Computed values

* trigonal CdZn2S3 (cadmium zinc sulfide) (space group #156), -1.2% biaxial strain in the (0001) plane: Stillinger-Weber (force field) energy relative to the unstrained structure 2.753 meV per atom, mean in-plane normal stress in the tension-positive convention -1.668 GPa
* D022 NbPd3, -1.6% biaxial strain in the (100) plane: PET-OMat-S (machine-learned potential) energy relative to the unstrained structure 6.039 meV per atom, mean in-plane normal stress in the tension-positive convention -3.862 GPa
* tetragonal KNaPbN2 (potassium sodium lead nitride) (space group #115), +1.5% uniaxial strain along [110], other dimensions held: CHGNet 0.3.0 (machine-learned potential) energy relative to the unstrained structure 1.767 meV per atom, σ (uniaxial, tension positive) 1.663 GPa
* trigonal Cd4Hg2SSe5 (space group #156), +1.6% biaxial strain in the (11-20) plane, other dimensions held: GGA-PBE energy relative to the unstrained structure 4.155 meV per atom, mean in-plane normal stress in the tension-positive convention 1.502 GPa
* rhombohedral MgCaO2 (magnesium calcium oxide) (space group #166), +2% biaxial strain in the (11-20) plane: rigid-ion Morse (force field) energy relative to the unstrained structure 6.424 meV per atom, mean in-plane normal stress in the tension-positive convention 4.369 GPa
* WMo3N4 (space group P63mc), +2% biaxial strain in the (0001) plane, other dimensions held: PET-MAD-S 1.6 (machine-learned potential) energy relative to the unstrained structure 14.73 meV per atom, mean in-plane normal stress in the tension-positive convention 11.33 GPa
* B2 NiAl (space group Pm-3m), +1.6% biaxial strain in the (111) plane: PET-OMat-S (machine-learned potential) energy relative to the unstrained structure 6.561 meV per atom, mean in-plane normal stress in the tension-positive convention 5.331 GPa
* trigonal VNbCN (space group #156), +3% biaxial strain in the (11-20) plane: PET-OMat-S (machine-learned potential) energy relative to the unstrained structure 30.05 meV per atom, mean in-plane normal stress in the tension-positive convention 15.49 GPa
* tetragonal Ge9Si (space group #119), +0.75% shear strain between [100] and [001]: Tersoff (force field) energy relative to the unstrained structure 0.264 meV per atom, σ_shear 0.505 GPa
* trigonal HfZrS4 (hafnium zirconium sulfide) (space group #164), +0.8% biaxial strain in the (0001) plane: DFT-LDA energy relative to the unstrained structure 1.352 meV per atom, mean in-plane normal stress in the tension-positive convention 1.364 GPa
* C15 ScNi2, -1% biaxial strain in the (001) plane: PET-OMAD-S (machine-learned potential) energy relative to the unstrained structure 1.807 meV per atom, mean in-plane normal stress in the tension-positive convention -2.237 GPa
* Sc5InN6 (space group C2/m), +1% biaxial strain in the (100) plane, other dimensions held: WC energy relative to the unstrained structure 3.563 meV per atom, mean in-plane normal stress in the tension-positive convention 4.870 GPa
* orthorhombic Hg2ZnTe3 (mercury zinc telluride) (space group #44), -1.5% uniaxial strain along [100]: GGA-PBE energy relative to the unstrained structure 1.043 meV per atom, σ (uniaxial, tension positive) -0.635 GPa
* monoclinic WSSe (space group #6), -3.6% biaxial strain in the (001) plane: r2SCAN+D3(BJ)-ATM energy relative to the unstrained structure 45.91 meV per atom, mean in-plane normal stress in the tension-positive convention -11.09 GPa
* monoclinic Ga2O3, +4.5% biaxial strain in the (001) plane, other dimensions held: PBE+D3(BJ) energy relative to the unstrained structure 47.57 meV per atom, mean in-plane normal stress in the tension-positive convention 14.25 GPa
* ThPt2Ge2 (space group P4/nmm), +2% biaxial strain in the (001) plane: PET-OMat-S (machine-learned potential) energy relative to the unstrained structure 5.173 meV per atom, mean in-plane normal stress in the tension-positive convention 2.018 GPa
* trigonal intermetallic Ni2Al (space group #164), +4.5% uniaxial strain along [11-20]: SevenNet-0 (machine-learned potential) energy relative to the unstrained structure 6.556 meV per atom, σ (uniaxial, tension positive) 4.957 GPa
* hexagonal MnS (manganese sulfide) (space group #194), +2.25% shear strain between [1-100] and [0001]: SevenNet-l3i5 (machine-learned potential) energy relative to the unstrained structure 0.760 meV per atom, σ_shear 0.642 GPa
* NbMo2ReS8 (niobium molybdenum rhenium sulfide), two-dimensional (2D) nanosheet, +2% biaxial strain in its plane: GGA-PBEsol energy relative to the unstrained structure 10.98 meV per atom, mean in-plane stress (σ_xx + σ_yy)/2 (negative in compression) 3.139 N/m
* orthorhombic W3MoSe8 (tungsten molybdenum selenide) (space group #44), -0.8% biaxial strain in the (010) plane: PBE+D3(BJ) energy relative to the unstrained structure 1.936 meV per atom, mean in-plane normal stress in the tension-positive convention -1.896 GPa
* wurtzite GaN (space group P63mc), +2% uniaxial strain along [1-100], other dimensions held: PET-OMat-S (machine-learned potential) energy relative to the unstrained structure 4.890 meV per atom, σ (uniaxial, tension positive) 6.537 GPa
* double perovskite LiSr2ReO6 (space group Fm-3m), +3% uniaxial strain along [111], other dimensions held: GGA-PBEsol energy relative to the unstrained structure 6.068 meV per atom, σ (uniaxial, tension positive) 5.253 GPa
* VSe2 (vanadium selenide), two-dimensional (2D) nanosheet, -0.5% uniaxial strain along a shortest lattice vector: PET-OMat-S (machine-learned potential) (remark: not the ground state) energy relative to the unstrained structure 0.146 meV per atom, uniaxial membrane stress (negative in compression) -0.289 N/m
* rhombohedral Li2Co3TaO8 (lithium cobalt tantalum oxide) (space group #166), +2% uniaxial strain along [0001], other dimensions held: PET-MAD-S 1.6 (machine-learned potential) energy relative to the unstrained structure 3.157 meV per atom, σ (uniaxial, tension positive) 5.175 GPa